DFT results

compound  system  method  mean length of its Cu-Cu bonds to the surface before the kick [angstrom]  mean I-Cu bond length between it and the substrate before the kick [angstrom]  r(Cu–I) within the group, before the kick [angstrom]  net Bader charge on the group before the kick [e]  Bader effective charge of the struck copper atom before momentum transfer [e]  mean Bader charge ⟨q_Cu⟩ of its bonding partners before the recoil [e]
initially clean Cu(111) surface with I at a coverage of 6.1 × 10¹⁴ cm⁻²  recoil ejection of CuI from the surface, kick along the outward normal to the group CuI as a whole with ligands that it shared with its neighbours, which has 9 Cu-Cu and 2 I-Cu bonds to the surface and whose Cu lies 2.22 Å below the highest atom, 0.66 nm² cell at 0 K  r2SCAN  2.52  2.66  2.66  -0.20  0.08  0.06